Calculated properties

RPBE-D3//r²SCAN+rVV10 gives Cr(CO)6 adsorbed on a free monolayer of MoS2 (coverage 0.72 per nm², intact) (remark: not checked against measurements) an adsorption energy (negative if bound) of -0.40 eV.